First-principles data

With r²SCAN, we obtain for Ti₂Sn (I4/mmm) an EFG Vzz (Ti) of -0.55 ×10²¹ V/m², an EFG asymmetry parameter η at the Ti site of 0.93, a magnitude of CQ(Ti) of 3.29 MHz, a highest ν_NQR(Ti) of 0.639 MHz, an EFG Vzz (Sn) of -6.93 ×10²¹ V/m² and an EFG asymmetry parameter η at the Sn site of 0.40.